DFT results

Sn7Si (space group P3m1) (+1.5% biaxial strain in the (0001) plane, other dimensions held) was studied in PBEsol, where its strain energy equals 4.770 meV atom⁻¹ and its half-trace of the in-plane stress tensor (compression negative) equals 1.510 GPa.
B₂FeNi (space group No. 26) (-1.6% uniaxial strain along [010]) was studied in PBEsol, where its strain energy equals 2.540 meV atom⁻¹ and its tension-positive uniaxial stress equals -6.658 GPa.
BaFe₂LaO₆ (space group No. 225) (-1% uniaxial strain along [111]) was studied in SevenNet-l3i5 (machine-learned potential), where its strain energy equals 0.762 meV atom⁻¹ and its tension-positive uniaxial stress equals -1.944 GPa.
ordered Hf₀.₅Zr₀.₅Cl₄ (space group No. 3) (+0.75% biaxial strain in the (001) plane) was studied in PET-OMAD-S+D3(BJ) (machine-learned potential), where its strain energy equals 0.351 meV atom⁻¹ and its half-trace of the in-plane stress tensor (compression negative) equals 0.279 GPa.
CdHgSe2 (space group P3m1) (-0.5% biaxial strain in the (0001) plane) was studied in PBE, where its strain energy equals 0.392 meV atom⁻¹ and its half-trace of the in-plane stress tensor (compression negative) equals -0.393 GPa.
Within MACE-MPA-0 (machine-learned potential), As₅Ga₃In₄P₂ (space group No. 160) (+2.4% biaxial strain in the (0001) plane) is found to have a strain energy of 10.26 meV atom⁻¹ and a half-trace of the in-plane stress tensor (compression negative) of 2.519 GPa.
Co₃Fe₂Ni₂Pt (space group No. 47) (-1% biaxial strain in the (001) plane) was studied in CHGNet 0.3.0 (machine-learned potential), where its strain energy equals 0.479 meV atom⁻¹ and its half-trace of the in-plane stress tensor (compression negative) equals -0.706 GPa.
ScPb2NbO6 (space group Pmm2) (-0.8% uniaxial strain along [010]) was studied in TPSS, where its strain energy equals 0.590 meV atom⁻¹ and its tension-positive uniaxial stress equals -1.466 GPa.
ordered Ge₀.₂₅Si₀.₇₅O₂ (space group No. 12) (+1.6% biaxial strain in the (001) plane) was studied in rigid-ion Morse (force field), where its strain energy equals 7.947 meV atom⁻¹ and its half-trace of the in-plane stress tensor (compression negative) equals 9.069 GPa.
Within PBEsol, CdMg₃O₆Zn₂ (space group No. 8) (-1% biaxial strain in the (001) plane) is found to have a strain energy of 1.230 meV atom⁻¹ and a half-trace of the in-plane stress tensor (compression negative) of -1.564 GPa.
cubic perovskite AlLaO₃ (-3% uniaxial strain along [110]) was studied in MACE-MPA-0 (machine-learned potential), where its strain energy equals 10.55 meV atom⁻¹ and its tension-positive uniaxial stress equals -10.29 GPa.
An atomically thin sheet of Sb₂Se₂SnTe₂ (+3.2% uniaxial strain along a shortest lattice vector) was studied in r²SCAN, where its strain energy equals 5.273 meV atom⁻¹ and its uniaxial membrane stress (negative in compression) equals 2.445 N/m.
NbO₈V₂W (space group No. 10) (-1% uniaxial strain along [100]) was studied in PET-OMat-S (machine-learned potential) (remark: doubtful: it relaxed to a cell whose proportions differ from the given one's by over 8%), where its strain energy equals 0.465 meV atom⁻¹ and its tension-positive uniaxial stress equals -1.281 GPa.
Within MACE-MPA-0 (machine-learned potential), NiPt (space group P2) (-0.8% uniaxial strain along [001]) is found to have a strain energy of 0.600 meV atom⁻¹ and a tension-positive uniaxial stress of -1.770 GPa.
CoCuMg₁₄O₁₆ (space group No. 123) (-3% biaxial strain in the (001) plane) was studied in PBEsol, where its strain energy equals 19.54 meV atom⁻¹ and its half-trace of the in-plane stress tensor (compression negative) equals -11.69 GPa.
Within rigid-ion Morse (force field), MgO₃Zn₂ (space group No. 8) (+2% biaxial strain in the (010) plane) is found to have a strain energy of 4.565 meV atom⁻¹ and a half-trace of the in-plane stress tensor (compression negative) of 3.255 GPa.
ordered In₀.₅Ga₀.₅P (space group No. 31) (-0.75% biaxial strain in the (001) plane) was studied in GFN1-xTB (tight binding), where its strain energy equals 0.832 meV atom⁻¹ and its half-trace of the in-plane stress tensor (compression negative) equals -0.742 GPa.
Within MACE-MPA-0+D3(BJ) (machine-learned potential), AgIO₄ (space group No. 121) (+1% biaxial strain in the (001) plane, other dimensions held) is found to have a strain energy of 0.756 meV atom⁻¹ and a half-trace of the in-plane stress tensor (compression negative) of 0.724 GPa.
AlGaInN₃ (space group No. 156) (+0.75% biaxial strain in the (0001) plane) was studied in PBEsol, where its strain energy equals 1.387 meV atom⁻¹ and its half-trace of the in-plane stress tensor (compression negative) equals 2.501 GPa.
ordered Ge₀.₇₅Si₀.₂₅ (space group No. 186) (+1.5% shear strain between [0001] and [1-100]) was studied in PET-MAD-S 1.6 (machine-learned potential), where its strain energy equals 0.485 meV atom⁻¹ and its stress in shear equals 0.509 GPa.
Within rev-vdW-DF2, ordered In₀.₈₇₅Ga₀.₁₂₅Te₀.₁₂₅Se₀.₈₇₅ (space group No. 156) (+3% shear strain between [11-20] and [1-100]) is found to have a strain energy of 1.702 meV atom⁻¹ and a stress in shear of 0.592 GPa.
Ba₂O₆ScTa (space group No. 38) (-0.5% uniaxial strain along [010]) was studied in PBE, where its strain energy equals 0.284 meV atom⁻¹ and its tension-positive uniaxial stress equals -1.051 GPa.
Within SevenNet-0 (machine-learned potential), Ge₅Si (space group No. 44) (+0.5% biaxial strain in the (001) plane) is found to have a strain energy of 0.294 meV atom⁻¹ and a half-trace of the in-plane stress tensor (compression negative) of 0.399 GPa.
Within PET-OMat-S (machine-learned potential), Mn3Fe2Ni5 (space group P4/mmm) (+1.5% biaxial strain in the (001) plane, other dimensions held) is found to have a strain energy of 5.608 meV atom⁻¹ and a half-trace of the in-plane stress tensor (compression negative) of 4.883 GPa.